Computed values

formula; case; method; remark; calculated electronic gap of the thin slab model at the TS geometry, counting surface states [eV]
hydrogen-passivated Si(100)-2×1 surface with one hydrogen atom on each dimer atom; "etch step (*Si)2SiBr2 → the surface without it + SiBr2(g) (SiBr2 leaving; once the site has reacted with 1 HBr), supercell cross-section 1.18 nm²"; HSE06-D3(BJ)//r2SCAN+rVV10; "its k-points omit Γ, so the gap may be too wide; the saddle covers only part of the step"; 1.06